With SCAN, we obtain for P_Ga× in gallium phosphide (32-atom cell, Ga-rich growth conditions) (remark: doubtful: it includes the strain energy of another functional's geometry) an E_form of 4.1 eV.
Calculations on a neutral Sc vacancy in InScO3 (R32) (40-atom cell, from the pure elements) with MACE-MPA-0+D3(BJ) (machine-learned potential) yield an E_form of 12.9 eV.
With DFT-PBEsol, we obtain for a neutral B vacancy (site 2 of 3) in hP12-WB2 (P63/mmc) (48-atom cell, B-rich) an E_form of -0.4 eV.
With r2SCAN+SOC, we obtain for a neutral Nb-on-S antisite in a sheet of NbS2 (36-atom cell, S-rich) (remark: doubtful: it includes the strain energy of another functional's geometry) an E_form of 6.3 eV.